First-principles data

Task: estimate the DFT-r2SCAN result for the (010) surface of LaYCo2 (space group Amm2) (4.0 Å film).
Answer: surface energy 0.9 J/m2

Q: What does PET-MAD-S 1.6 (machine-learned potential) give for the (110) surface of chalcopyrite CuGaSe2 (4.0 Å thick)?
A: The surface energy is 0.4 J/m2.

Task: estimate the r²SCAN+rVV10 result for the (100) surface of LaRhPdIn2 (space group P4/nmm) (9.1 Å film).
Answer: surface energy 1.1 J/m2

Task: estimate the DFT-PBEsol result for the (100) surface of hafnium ruthenium silicide (Hf2RuSi2) (space group P4/mbm) (18.8 Å thick).
Answer: surface energy 2.5 J/m2

Task: estimate the DFT-HSE06 result for the (010) surface of calcium lanthanum silver telluride (CaLaAgTe3) (space group P21/m) (8.7 Å thick) (remark: doubtful: it includes the strain energy of another functional's geometry).
Answer: surface energy 0.7 J/m2

Q: What does SevenNet-l3i5 (machine-learned potential) give for the (10-10) surface of intermetallic Ni3Au2CuSn6 (space group P-31m) (6.1 Å thick)?
A: The surface energy is 0.8 J/m2.

Q: What does DFT-r2SCAN give for the (101) surface of intermetallic AgCu5Zn4 (space group P4/mmm) (8.6 Å thick)?
A: The surface energy is 1.6 J/m2.

Q: What does DFT-HSE06 give for the (010) surface of SrAgBiSe3 (space group P21/m) (6.3 Å film)?
A: The surface energy is 0.5 J/m2.

Task: estimate the DFT-PBEsol result for the (110) surface of rhodium cobalt selenide (Rh2CoSe6) (space group C2/m) (7.2 Å thick).
Answer: surface energy 1.2 J/m2

Q: What does DFT-r2SCAN give for the (110) surface of Ta2VFe (space group Fm-3m) (6.5 Å film)?
A: The surface energy is 2.9 J/m2.

Task: estimate the DFT-HSE06 result for the (11-20) surface of gadolinium thallium selenide (GdTlSe2) (space group R-3m) (6.2 Å thick) (remark: doubtful: it includes the strain energy of another functional's geometry).
Answer: surface energy 0.7 J/m2

Q: What does MACE-MPA-0 (machine-learned potential) give for the (010) surface of intermetallic Co2Pt6Ni (space group Fmmm) (5.6 Å thick)?
A: The surface energy is 1.6 J/m2.

Q: What does PET-OMat-S (machine-learned potential) give for the (11-20) surface of Ca4In3 (space group R-3) (14.5 Å film)?
A: The surface energy is 0.6 J/m2.

Task: estimate the EAM (force field) result for the (110) surface of MgZr2Au3 (space group P4/mmm) (8.7 Å film).
Answer: surface energy 1.1 J/m2

Task: estimate the SevenNet-0 (machine-learned potential) result for the (101) surface of N2OZr2 (space group I4/mmm) (3.8 Å thick).
Answer: surface energy 0.8 J/m2

Task: estimate the SevenNet-l3i5 (machine-learned potential) result for the (010) surface of intermetallic CaAg3Ga3 (space group P21/m) (6.5 Å thick).
Answer: surface energy 0.6 J/m2